First-principles data

formula	system	method	remark	Bader charge Q_B of oxygen [e]	approximate partial atomic volume of oxygen [Å3]	largest shift in a host atom's position (one nitrogen atom) [Å]
additional O atom in a-Ta₄N₅	in one cell, at the highest saddle of the easiest endless path, with nearby atoms Ta 1.96, Ta 1.96, Ta 2.07 Å away	r2SCAN	a learned potential made the glass	-1.17	9.5	0.46